Computed values

- Ge impurity at the bcc Mo Σ7 (321)[-111] symmetric tilt GB, substitutional at the most open Mo site, one solute per 0.93 nm²: DFT (r2SCAN) (remark: this method missed its lab check) impurity segregation energy with respect to the substitutional position in bulk Mo (negative = attractive) -0.27 eV